Task: estimate the r²SCAN result for an O vacancy near the interface in ZrO₂/SiO₂/Si(001) (d = 1.8 Å on the amorphous ZrO₂ side of interface 3 (second SiO₂/ZrO₂ interface), coordinated by 3 Zr) (remark: one site in one model; shallow levels aren't counted; a lower structure may be missing).
Answer: thermodynamically stable charge state with the Fermi level at the Si valence band maximum 2 e and equilibrium charge state at E_F = E_C in Si 1 e

Task: estimate the HISS result for interstitial fluorine near the Si(001)/SiO₂ interface (model 2) (interface 1, 1.3 Å deep in Si, 2 bonded Si neighbours when charged +1, 1 when charged -1) (remark: one site in one model; shallow levels aren't counted; includes a wider rearrangement of the stack; its rebonding leaves an atom further out short of a bond; the defect moves or rebonds away from this site; its depth differs with its charge).
Answer: thermodynamically stable charge state with the Fermi level at the Si valence band maximum 1 e and equilibrium charge state at E_F = E_C in Si -1 e

Task: estimate the r²SCAN result for an O vacancy with added NH near the HfO₂/Si(001) interface (0.3 Å from the upper (001) face of Si, interface 1, into amorphous HfO₂) (remark: one site in one model; shallow levels aren't counted; the passivant doesn't stay bonded at the defect; includes a wider rearrangement of the stack; its depth differs with its charge).
Answer: thermodynamically stable charge state with the Fermi level at the Si valence band maximum 2 e and equilibrium charge state at E_F = E_C in Si 0.00 e

Q: What does HSE06 give for H interstitial near the HfSiO₄–Si(001) interface (depth 3.7 Å in Si at interface 1 (top (001) Si face against HfSiO₄), bonded to 2 Si in charge state +1 and to 1 Si in charge state -1) (remark: one site in one model; shallow levels aren't counted; its depth differs with its charge)?
A: The thermodynamically stable charge state with the Fermi level at the Si valence band maximum is 1 e and the equilibrium charge state at E_F = E_C in Si is -1 e.

Q: What does r²SCAN give for H interstitial near the Si₃N₄–Si(001) interface (host a-Si₃N₄, depth from interface 1: 0.4 Å, bonded neighbors: 1 N at q = +1, 1 Si at q = -1) (remark: one site in one model; shallow levels aren't counted; its depth differs with its charge)?
A: The thermodynamically stable charge state with the Fermi level at the Si valence band maximum is 1 e and the equilibrium charge state at E_F = E_C in Si is -1 e.

Q: What does HISS give for an O vacancy with added 2 H near the interface of Hf0.5Zr0.5O2/SiO2 on Si(001) (0.1 Å into the amorphous SiO2 from interface 2, the first interface of SiO2 with Hf0.5Zr0.5O2) (remark: one site in one model; shallow levels aren't counted)?
A: The thermodynamically stable charge state with the Fermi level at the Si valence band maximum is 2 e and the equilibrium charge state at E_F = E_C in Si is 0.00 e.